Formula	Space group	System	lab value	Method	Remark	Result
rhombohedral SrBiO3	#146	-	-	N12	-	static dielectric constant ε0 18.0
monoclinic FeNiPt8	#10	-	-	PBEsol	-	bulk modulus B 269 GPa
tetragonal Cs2KRbS2	#115	-	-	HSE06	-	atomic volume 41.4 Å^3/atom
hexagonal Ta2P3	#187	-	-	HSE12s	-	computed bandgap energy 0.00 eV
tetragonal Co2Pd5Pt	#139	-	-	EAM (force field)	-	θD from the mean sound velocity 323.7 K
triclinic Ag2ZnGeTe2Se2	#1	-	-	vdW-DF-C09	-	atomic volume 26.6 Å^3/atom
tetragonal BeLiVO4	#82	-	-	r2SCAN	-	minimum optical phonon frequency ω_min at the Γ point (imaginary modes negative) 227.8 cm-1; mean electronic dielectric constant ε∞ 3.352; directionally averaged long-wavelength refractive index 1.831; refractive index difference ne − no -0.013
hexagonal Zr6ZnP2	#189	-	-	PBEsol	-	formation energy -0.81 eV/atom
orthorhombic Sn3N4	#62	on the lattice of Zr3N4	-	PBEsol	-	minimum optical phonon frequency ω_min at the Γ point (imaginary modes negative) -70.50 cm-1
tetragonal Sc5Co4Ni	#123	+2.4% uniaxial strain along [100]	-	LDA	-	magnetic moment 0.04 Bohr magnetons per atom
monoclinic Sr2H4SeS3	#8	-1% uniaxial strain along [001]	-	r²SCAN+D3(BJ)	-	atomic volume 22.3 Å^3/atom
trigonal HfVSe2Te2	#164	-	-	LDA	-	average DOS within approximately ±0.2 eV of the Fermi level 0.591 states/eV per atom; near-EF spin polarization 45.00 %; highest spin magnetic moment among all atomic sites 1.202 Bohr magnetons
trigonal RbMgSbI6	#149	-	-	DD-r²SCANH	-	computed lowest direct band-gap energy E_dir 3.982 eV
monoclinic SrCa3Ag8	#8	-	-	SevenNet-l3i5 (machine-learned potential)	-	Voigt–Reuss–Hill shear modulus 13.40 GPa; Young's modulus E in the Hill approximation 36.69 GPa; highest Γ-point phonon frequency of the simulation cell 162.0 cm-1; ΔE_mix vs. Imma CaAg2 and Imma SrAg2 5.363 meV atom⁻¹; polycrystalline Poisson's ratio ν (Hill average) 0.369; polycrystalline longitudinal elastic wave velocity vl 3.272 km s⁻¹
Al3PSb2	P3m1	at 1.5 GPa	-	PBEsol	-	computed lowest direct band-gap energy E_dir 0.351 eV
hexagonal Ca2Zn2GeSn	#187	-	-	PET-OMat-S (machine-learned potential)	-	bulk modulus B 45 GPa
monoclinic CaZnSi	#12	on the lattice of CaZnAl	-	r2SCAN	-	computed bandgap energy 0.00 eV
hexagonal Ru5Ni	#187	+3.6% uniaxial strain along [1-100]	-	PBEsol	-	atomic volume 13.2 Å^3/atom
orthorhombic Na2AgF3	#71	-	-	r2SCAN	-	atomic volume 13.2 Å^3/atom
ilmenite-type LiNbO3	R-3	+1.5% shear strain between [1-100] and [11-20]	unstrained LiNbO3 (R3c): smallest direct gap 4.3 eV (single crystal, 298 K, direct transition)	HSE06	-	computed lowest direct band-gap energy E_dir 5.567 eV; energy difference ΔE with respect to the unstrained lattice 0.452 meV atom⁻¹; stress in shear 0.869 GPa
cubic Tl3TaTe4	#217	-	-	WC	-	formation energy -0.21 eV/atom
rhombohedral SrZnNBr	#166	-	-	r2SCAN	-	formation energy -0.85 eV/atom
monoclinic Re3S5Te	#8	-	-	r²SCAN+D3(BJ)	-	computed bandgap energy 0.00 eV
tetragonal BaSc2As2	#139	-	-	r2SCAN	-	bulk resistivity × MFP, c direction 20.51 10⁻¹⁶ Ω m²
monoclinic MgCd2AsClI2	#6	on the lattice of MgZn2AsClI2	-	r2SCAN	-	mean nearest-neighbour distance 2.559 Å; average first-shell bond length around the Cd site 2.651 Å
hexagonal KBaAs	#194	-	-	GW (G0W0@HSE06)	-	computed lowest direct band-gap energy E_dir 1.452 eV
HfZrZnIn	I4/mmm	at 10 GPa	-	rVV10	-	computed bandgap energy 0.00 eV
tetragonal MnCrAl	#129	-	-	PBEsol	-	bulk modulus B 211 GPa
Ba2RuZnO6	Fm-3m	+2% uniaxial strain along [111]	-	CHGNet 0.3.0 (machine-learned potential)	not the ground state	energy difference ΔE with respect to the unstrained lattice 2.097 meV atom⁻¹; uniaxial tensile stress (negative in compression) 2.495 GPa
rhombohedral Hg2Cd3S4Se	#160	+2% biaxial strain in the (0001) plane	-	PBEsol	without LO-TO splitting	ω_max(Γ) 280 cm-1
monoclinic Y2SnS4	#12	-	-	r2SCAN	-	atomic volume 26.6 Å^3/atom
rhombohedral ScTaC2	#166	-	-	PBEsol	-	average DOS within approximately ±0.2 eV of the Fermi level 0.148 states/eV per atom; Voigt–Reuss–Hill shear modulus 183.1 GPa; Young's modulus E in the Hill approximation 440.7 GPa; second-order elastic constant C11 499.2 GPa; second-order elastic constant C12 121.8 GPa; second-order elastic constant C13 133.1 GPa